## In$_{4}$GaScAs$_{6}$ [#25]
GGA-PBEsol results
calculated band gap: 0.3 eV

## C6H6IP [P21/m], -0.8% uniaxial strain along [010]
optB88-vdW results
electron effective mass: 1.19 electron masses